{"compound": "MnPdF4", "space_group": "Cmmm", "system": "start: HSE06", "method": "spin-polarised G₀W₀@HSE06", "margin from the conduction edge up to the lowest empty d level by G0W0 from HSE06 [eV]": 0.00}
{"compound": "Zn₂FeO₃", "space_group": "#119", "system": "start: HSE06", "method": "spin-polarised G₀W₀@HSE06", "margin from the conduction edge up to the lowest empty d level by G0W0 from HSE06 [eV]": 3.19}